ordered In<sub>0.8</sub>Ga<sub>0.2</sub>P (No. 44), (100)-oriented surface, film 8.2 angstroms in thickness; GGA-PBE; ionisation energy 5.11 eV
low quartz (silicon(IV) oxide), (0001)-oriented surface, film 11.0 angstroms in thickness; GGA-PBE; EA 4.72 eV [experiment: SiO2 (phase not stated): electron affinity = 0.9 eV]
FeNiB<sub>2</sub> (No. 31), (010)-oriented surface, film 15.3 angstroms in thickness; GGA-PBEsol; ⟨d<sub>NN</sub>⟩ 1.949 Å; slab thickness d between the centres of the outermost atoms 14.22 Å; shortest nearest-neighbor distance 1.807 Å
ordered KBr<sub>0.5</sub>Cl<sub>0.5</sub> (No. 123), v<sub>Cl</sub><sup>×</sup>, simulation box of 32 atoms; WC; net μ<sub>spin</sub> per cell 1 Bohr magnetons; maximum spin magnetic moment on a single atom 0.132 Bohr magnetons
ordered WS<sub>0.5</sub>Se<sub>1.5</sub> (No. 11), 2D slab, layer count 2; GLLB-SC (remark: doubtful); directionally averaged hole effective mass (harmonic mean) 0.435 m_e
MgZnSi2N4 (Pc), neutral Mg vacancy, 32-atom cell, from the pure elements; r2SCAN+D3(BJ)-ATM; E<sub>form</sub> 6.81 eV
TiHfCN (P4/mmm), neutral Ti vacancy, under -1% of biaxial strain in the (001) plane (on the ordered crystal's own axes), 32-atom cell, from the pure elements; GGA-PBEsol; E<sub>form</sub> 5.96 eV
D023 zirconium trialuminide, v<sub>Al</sub><sup>×</sup> (site 2 of 3), simulation box of 40 atoms; GGA-PBEsol; DOS within ~0.4 eV of E<sub>F</sub> 0.318 states/eV per atom
LaBi, (001) film, about 10 Å thick; LDA (VWN) (remark: doubtful); DOS within ~0.2 eV of E<sub>F</sub> 0.104 states/eV per atom
ordered Sn<sub>0.5</sub>Si<sub>2.5</sub>N<sub>4</sub> (No. 6), Se<sub>N</sub> (site 6 of 8), 1-in-16 replacement; B3LYP (remark: doubtful); calculated largest gap near E<sub>F</sub> 1.329 eV
CuGaSSe (Cc); GGA-PBEsol; lattice parameter a 7.706 Å; unit-cell edge length b 7.707 Å; cell parameter along the c axis 6.623 Å; mass density 5.051 g/cm3; ⟨d<sub>NN</sub>⟩ 2.311 Å; β angle of the conventional unit cell 125.2 deg
Pt10HgPbSi2 (Pmmm, No. 47); DFT-LDA (remark: doubtful); DOS within ~0.4 eV of E<sub>F</sub> 0.427 states/eV per atom
B1 muriate of potash, (001)-oriented surface, film 18.7 angstroms in thickness; HSE; EA 0.96 eV [experiment: KCl (Fm-3m): electron affinity = 0.4 eV]
MgAg (No. 123), Au<sub>Ag</sub>, doped at 1 in 16, biaxially strained by +1.5% in the (001) plane; PET-OMat-S (machine-learned potential); substitution energy -0.78 eV
ZrGeTe4 (Cmc21), (110) surface, 11.6 Å film; PET-MAD-S 1.6+D3(BJ) (machine-learned potential); surface energy σ 0.79 J m-2
NaCl-type yttrium monobismuthide, (110)-oriented surface, film 11.0 angstroms in thickness; GGA-PBEsol; ⟨d<sub>NN</sub>⟩ 3.075 Å; slab thickness d between the centres of the outermost atoms 9.296 Å; shortest nearest-neighbor distance 2.998 Å